Computed values

With HSE06, we obtain for La4O2Te3S (Cm) (remark: doubtful: it includes the strain energy of another functional's geometry) an energy of mixing from La2OS2 and La2OTe2 in the Ibam structure of 39.89 meV/atom.
With PBEsol, we obtain for Sn2PbSiO8 (C2/m) a mean electron effective mass of 0.18 electron masses.